Calculated properties

formula  symmetry  system  method  remark  substitution energy [eV]
TaWS2Se2  P-6m2  Nb atom occupying a Ta lattice site, site fraction 1/4  rev-vdW-DF2  doubtful: it includes the strain energy of another functional's geometry  -0.1
bcc indium metal  -  substitutional Cd atom, site fraction 1/32  DFT (PBEsol)  doubtful  0.0
TiGeO4  Cmmm  In atom occupying a Ge lattice site, site fraction 1/4  DFT (r2SCAN)  -  2.2
TaNb3C3  R3m  W substituting for Ta, 1 in 4  MACE-MPA-0 (machine-learned potential)  -  0.7
Hf4C3N  R-3m  Cl atom occupying a C lattice site (site 2 of 2), site fraction 1/12  DFT (PBEsol)  doubtful: it includes the strain energy of another functional's geometry  1.6
In2AsP  P3m1  Fe substituting for In (next to 1 As and 3 P), 1 in 18  DFT (r2SCAN)  -  1.5
hexagonal diamond elemental tin  -  substitutional P atom, site fraction 1/36  PET-MAD-S 1.6 (machine-learned potential)  -  0.4
In4TeSeS2  P3m1  Bi atom occupying a Se lattice site, site fraction 1/4  MACE-MPA-0 (machine-learned potential)  doubtful: it includes the strain energy of another functional's geometry  1.6